First-principles data

## monoclinic HfO2 in P21/c, Al on Hf's site next to a vacancy of O, on the O site with 3 Hf neighbours at a mean 2.08 Å, net spin 0 μB at charge +1 and 1 μB at charge 0
HISS results
remark: the host also self-traps holes; such values missed their lab check
vertical optical emission energy, defect to valence band, charge 0 before capture: 3.64 eV
E$_{opt}$ (vertical), hole photoionization to the valence band from charge +1: 6.13 eV

## alpha-gallium nitride, oxygen–vacancy defect pair ($\mathrm{O_{N}}$–$\mathrm{V_{Ga}}$), total magnetic moment 2 μB for q = 0 and 1 μB for q = -1
HISS results
remark: the spin is unsure; such values missed their lab check
vertical emission energy for radiative capture of an electron by the defect in charge state 0: 1.44 eV
vertical excitation energy from the defect level to the CBM, initial charge state -1: 2.89 eV
vertical optical emission energy, defect to valence band, charge -1 before capture: 1.17 eV
E$_{opt}$ (vertical), hole photoionization to the valence band from charge 0: 2.62 eV

## 4H-silicon carbide, silicon–oxygen defect pair ($\mathrm{Si_{C}}$–$\mathrm{O_{i}}$), hexagonal C site, spin moment 0 μB in charge state +2 and 1 μB in charge state +1, metastable in charge state +1
HSE06 results
remark: one charge is never the lowest (negative U); such energies were too low in their lab check
vertical emission energy for radiative capture of an electron by the defect in charge state +2: 0.59 eV
vertical excitation energy from the defect level to the CBM, initial charge state +1: 2.71 eV
vertical optical emission energy, defect to valence band, charge +1 before capture: 0.43 eV
E$_{opt}$ (vertical), hole photoionization to the valence band from charge +2: 2.55 eV

## bixbyite indium oxide in Ia-3, nitrogen–hydrogen defect pair ($\mathrm{N_{O}}$–$\mathrm{H_{i}}$), total magnetization (μB): 1 for q = +1, 0 for q = 0, metastable minimum for q = 0
DD-r2SCAN results
remark: one charge is never the lowest (negative U); such values missed their lab check
vertical emission energy for radiative capture of an electron by the defect in charge state +1: 0.16 eV
vertical excitation energy from the defect level to the CBM, initial charge state 0: 2.43 eV

## β-silicon nitride, phosphorus–vacancy defect pair ($\mathrm{P_{Si}}$–$\mathrm{V_{N}}$), N site with 3 Si ligands, mean bond length 1.74 Å, net spin moment 1 μB when the charge is +1 and 0 μB when it is 0
HISS results
remark: one charge is never the lowest (negative U); such values missed their lab check
vertical emission energy for radiative capture of an electron by the defect in charge state +1: 3.53 eV
vertical excitation energy from the defect level to the CBM, initial charge state 0: 5.59 eV
vertical optical emission energy, defect to valence band, charge 0 before capture: 1.03 eV
E$_{opt}$ (vertical), hole photoionization to the valence band from charge +1: 3.09 eV

## diamond cubic Si in Fd-3m, In on Si's site next to Se on Si's site, net spin 0 μB at charge +1 and 1 μB at charge 0
DD-r2SCAN results
remark: such values missed their lab check
vertical emission energy for radiative capture of an electron by the defect in charge state +1: 0.22 eV
vertical excitation energy from the defect level to the CBM, initial charge state 0: 0.33 eV
vertical optical emission energy, defect to valence band, charge 0 before capture: 0.82 eV
E$_{opt}$ (vertical), hole photoionization to the valence band from charge +1: 0.93 eV

## hexagonal lanthanum oxide in P-3m1, copper on the lanthanum site, total magnetic moment 2 μB for q = +2 and 1 μB for q = +1
DD-r2SCAN results
remark: it has rearranged away from the named sites; the same atoms are lower as another defect; such values missed their lab check
vertical emission energy for radiative capture of an electron by the defect in charge state +2: 3.80 eV

## HZO in Pc, antimony on the hafnium site, total magnetic moment 1 μB for q = -4 and 0 μB for q = -5
r2SCAN results
remark: one charge is never the lowest (negative U); the same atoms are lower as another defect; an unsure charge correction; the host also self-traps holes; such energies were too low in their lab check
vertical optical emission energy, defect to valence band, charge -5 before capture: 2.94 eV

## wurtzite aluminum nitride in P6$_3$mc, rhenium on the aluminum site, total magnetization (μB): 5 for q = -1, 4 for q = -2, metastable minimum for q = -2
HISS results
remark: such values missed their lab check
vertical emission energy for radiative capture of an electron by the defect in charge state -1: 0.05 eV
vertical excitation energy from the defect level to the CBM, initial charge state -2: 1.70 eV
vertical optical emission energy, defect to valence band, charge -2 before capture: 4.91 eV
E$_{opt}$ (vertical), hole photoionization to the valence band from charge -1: 6.57 eV

## alpha-alumina, carbon on the aluminum site, total magnetic moment 0 μB for q = +1 and 1 μB for q = 0
HISS results
remark: such values missed their lab check
vertical emission energy for radiative capture of an electron by the defect in charge state +1: 2.16 eV
vertical excitation energy from the defect level to the CBM, initial charge state 0: 6.41 eV
vertical optical emission energy, defect to valence band, charge 0 before capture: 3.04 eV
E$_{opt}$ (vertical), hole photoionization to the valence band from charge +1: 7.29 eV

## beta-gallium oxide in C2/m, hafnium–vacancy defect pair ($\mathrm{Hf_{Ga}}$–$\mathrm{V_{Ga}}$), first Ga site 4-coordinate by O, mean 1.84 Å, second Ga site 4-coordinate by O, mean 1.84 Å, spin-only moments 1 μB (charge -1) and 0 μB (charge -2), charge -2 in a higher-lying local minimum
HSE06 results
remark: it has rearranged away from the named sites; one charge is never the lowest (negative U); the host also self-traps holes; such energies were too low in their lab check
vertical optical emission energy, defect to valence band, charge -2 before capture: 1.05 eV
E$_{opt}$ (vertical), hole photoionization to the valence band from charge -1: 3.53 eV

## zinc-blende SiGe in F-43m, B on Si's site next to a vacancy of Si, an ordered alloy, net spin 1 μB at charge 0 and 2 μB at charge -1
HSE06 results
remark: the spin is unsure; such energies were too low in their lab check
vertical emission energy for radiative capture of an electron by the defect in charge state 0: 0.55 eV
vertical excitation energy from the defect level to the CBM, initial charge state -1: 0.80 eV
vertical optical emission energy, defect to valence band, charge -1 before capture: 0.29 eV
E$_{opt}$ (vertical), hole photoionization to the valence band from charge 0: 0.54 eV